As-site Al (Al_As) in ordered TaAs₀.₄P₀.₆ (P6̄m2) (substituted fraction x = 1/6) was studied in r2SCAN+SOC (remark: doubtful: it includes the strain energy of another functional's geometry), where its ΔE_sub equals 2.9 eV.
Within r2SCAN+rVV10, As-site Nb (Nb_As) in Ge₂As₂Te₅ (P3̄m1) (substituted fraction x = 1/8) is found to have a ΔE_sub of -0.8 eV.
Within DFT-HSE06, Si-site Mo (Mo_Si) in wurtz-stannite MgCu₂SiS₄ (substituted fraction x = 1/4) is found to have a ΔE_sub of 1.6 eV.
Within DFT-r2SCAN, N substituting for O in RaB2SnO6 (R-3) (1 in 18) (remark: doubtful: the cell isn't fully relaxed) is found to have a ΔE_sub of 4.8 eV.
Within DFT-PBEsol, O-site F (F_O) (next to 1 Hf and 2 Zr) in HfZr₂TiO₈ (C2/m) (substituted fraction x = 1/24) (remark: doubtful: the cell isn't fully relaxed) is found to have a ΔE_sub of 0.6 eV.
Within SevenNet-0 (machine-learned potential), S-site Te (Te_S) (site 2 of 3) in Pb₆S₅Se (P3̄m1) (substituted fraction x = 1/15) is found to have a ΔE_sub of 0.4 eV.
Se-site As (As_Se) (site 1 of 2) in ordered GaSe₀.₅S₀.₅ (Pmn2₁) (substituted fraction x = 1/8) was studied in MACE-MPA-0+D3(BJ) (machine-learned potential), where its ΔE_sub equals 1.4 eV.
Within DFT-HSE06, Si-site Al (Al_Si) (site 1 of 2) in HfWSi₂C₄ (P3m1) (substituted fraction x = 1/8) (remark: doubtful: it includes the strain energy of another functional's geometry) is found to have a ΔE_sub of 0.5 eV.
Within PET-MAD-S 1.6 (machine-learned potential), Cu substituting for Au (12-fold site) in MgAu5Al (P4/mmm) (1 in 20) is found to have a ΔE_sub of 0.4 eV.
Within DFT-PBEsol, Ge substituting for P (site 2 of 3) in Al6AsP5 (Cm) (1 in 15) is found to have a ΔE_sub of 2.4 eV.
In-site Mg (Mg_In) in ordered In₀.₂₅Ga₀.₇₅P (Amm2) (substituted fraction x = 1/4) was studied in DFT-HSE06 (remark: doubtful: it includes the strain energy of another functional's geometry), where its ΔE_sub equals 0.6 eV.
Within rVV10, Sb-site Cd (Cd_Sb) (site 1 of 2) in hexagonal GST-147 (substituted fraction x = 1/16) is found to have a ΔE_sub of -0.1 eV.
Ga-site Zn (Zn_Ga) (next to 1 Ga and 3 Te) in a sheet of ordered GaTe₀.₅S₀.₅ (substituted fraction x = 1/18) was studied in DFT-r2SCAN, where its ΔE_sub equals 0.6 eV.
Mo-site Fe (Fe_Mo) in TiNbMo₂ (P4/mmm) (substituted fraction x = 1/16) was studied in AM05 (remark: doubtful: it includes the strain energy of another functional's geometry), where its ΔE_sub equals -0.2 eV.
Within DFT-r2SCAN, In substituting for Mg in Mg2Si (Fm-3m) (1 in 16) (remark: doubtful) is found to have a ΔE_sub of 0.9 eV.
Within PET-OMat-S (machine-learned potential), Br-site S (S_Br) in Pb₂As₃O₆Br (P2₁/m) (substituted fraction x = 1/4) is found to have a ΔE_sub of 2.2 eV.
Within DFT-HSE06, Pt-site Ni (Ni_Pt) (14-fold site) in CaSc₂Pt₃ (P4/mmm) (substituted fraction x = 1/12) is found to have a ΔE_sub of 1.8 eV.
Within optB86b-vdW, Cs substituting for Rb (site 1 of 3) in Rb3KAu2Sb2 (Pm) (1 in 12) (remark: doubtful: it includes the strain energy of another functional's geometry) is found to have a ΔE_sub of -0.1 eV.
Within optB88-vdW, Sb-site Te (Te_Sb) (site 3 of 3) in Ga₇As₂Sb₅ (I4̄m2) (substituted fraction x = 1/10) (remark: doubtful: it includes the strain energy of another functional's geometry) is found to have a ΔE_sub of 0.1 eV.
Within DFT-r2SCAN, O-site Se (Se_O) (site 3 of 3) in double perovskite La₂ZnPtO₆ (substituted fraction x = 1/24) is found to have a ΔE_sub of 4.3 eV.
Ga-site Hg (Hg_Ga) (4-fold site) in Sr₂ZnGa₃Al₄ (P4̄m2) (substituted fraction x = 1/12) was studied in optB86b-vdW (remark: doubtful: it includes the strain energy of another functional's geometry), where its ΔE_sub equals 0.2 eV.
O-site N (N_O) (site 3 of 6) in ZnIn₂VO₆ (P1) (substituted fraction x = 1/18) was studied in r2SCAN+D3(BJ)-ATM (remark: doubtful: it includes the strain energy of another functional's geometry), where its ΔE_sub equals 3.2 eV.
Within DFT-r2SCAN, Ca substituting for Zn in Cu2ZnSnS4 (I-42m) (1 in 4) is found to have a ΔE_sub of -1.8 eV.
Within r2SCAN+rVV10, Ta substituting for Zr in Pb3Zr2TiO9 (Amm2) (1 in 4) (remark: doubtful: it includes the strain energy of another functional's geometry) is found to have a ΔE_sub of 2.0 eV.